Fd-3m MgAl2O4(110) on I4mm BaSrTi2O6(100) [perovskite (110)]; r2SCAN+rVV10; work of separation 2.76 J m-2; shortest distance across the interface 1.81 Å; dipole potential step across the interface 0.541 eV
hexagonal MoTe2(0001) with a tetragonal MgH2(100) overlayer; r2SCAN+rVV10; work of separation 0.230 J m-2; shortest distance across the interface 3.06 Å; dipole potential step across the interface 0.171 eV